Simulation summary

[r2SCAN] Pb2MgSnS4 in Pmm2: density = 5.933 g/cm³, ⟨d_NN⟩ = 2.782 Å, length of lattice vector a = 4.006 Å, lattice parameter b = 5.814 Å, c-axis lattice parameter = 8.239 Å, average distance from the Mg site to its 6 nearest neighbors = 2.757 Å
[r2SCAN] Hf₄V₂Ge₅ in Ibam, #72: density = 10.61 g/cm³, ⟨d_NN⟩ = 2.606 Å, length of lattice vector a = 8.175 Å, lattice parameter b = 17.20 Å, c-axis lattice parameter = 5.250 Å, mean first-shell distance at the Hf site = 2.958 Å
[PBEsol] rutile hafnium oxide: density = 9.444 g/cm³, ⟨d_NN⟩ = 2.076 Å, length of lattice vector a = 4.811 Å, c-axis lattice parameter = 3.198 Å, average distance from the Hf site to its 6 nearest neighbors = 2.077 Å [measured: HfO2 (tetragonal, P42/nmc): density 10.1 g/cm³]
[r2SCAN] Zr₃V₃Ir₂ in Pmm2, #25: density = 10.15 g/cm³, ⟨d_NN⟩ = 2.564 Å, length of lattice vector a = 5.038 Å, lattice parameter b = 5.216 Å, c-axis lattice parameter = 5.049 Å, average distance from the V site to its 14 nearest neighbors = 2.960 Å
[HSE06] Ba₂NiPdO₆ in R3, #146: density = 6.124 g/cm³, ⟨d_NN⟩ = 2.015 Å, length of lattice vector a = 5.399 Å, c-axis lattice parameter = 17.27 Å, average distance from the Ba site to its 6 nearest neighbors = 2.710 Å
[PBEsol] TiVO₃ in Pm-3m, #221 (remark: not the ground state): density = 4.811 g/cm³, ⟨d_NN⟩ = 2.004 Å, length of lattice vector a = 3.701 Å, average distance from the V site to its 6 nearest neighbors = 1.850 Å
[r2SCAN] Nb₂W₃ in R-3m, #166: density = 14.75 g/cm³, ⟨d_NN⟩ = 2.777 Å, length of lattice vector a = 4.540 Å, c-axis lattice parameter = 13.95 Å, average distance from the Nb site to its 8 nearest neighbors = 2.785 Å
[r2SCAN] Ag₂NiCu₂Al₅ in Cm, #8: density = 5.959 g/cm³, ⟨d_NN⟩ = 2.460 Å, length of lattice vector a = 12.30 Å, lattice parameter b = 4.108 Å, c-axis lattice parameter = 7.175 Å, β angle of the conventional unit cell = 124.5 degrees
[r2SCAN] ZrTiIr₆ in Fm-3m, #225, +0.8% uniaxial strain along [001]: density = 17.90 g/cm³, ⟨d_NN⟩ = 2.758 Å, minimum first-shell coordination distance d_min of Ir = 2.758 Å, longest center-to-vertex distance in the Ir coordination polyhedron = 2.773 Å, avg. transverse strain ε_T = -0.264 %
[r2SCAN] CoNi₅Ir in I4mm, #107: density = 11.45 g/cm³, ⟨d_NN⟩ = 2.475 Å, length of lattice vector a = 2.538 Å, c-axis lattice parameter = 24.53 Å, average distance from the Ir site to its 12 nearest neighbors = 2.583 Å
[r2SCAN] Sc₂Rh₄Zn₂B in I4/mmm, #139: density = 8.373 g/cm³, ⟨d_NN⟩ = 2.236 Å, length of lattice vector a = 5.879 Å, c-axis lattice parameter = 7.379 Å, mean first-shell distance at the Zn site = 2.144 Å
[r2SCAN] Pd₂CuSn in Fm-3m, #225, at 4 GPa: density = 10.92 g/cm³, ⟨d_NN⟩ = 2.692 Å, shortest Pd nearest-neighbor distance = 2.692 Å [measured: Pd2CuSn (cabriite, Pmmm) at ambient pressure: density 10.7 g/cm³ (calculated from measured cell, X-ray)]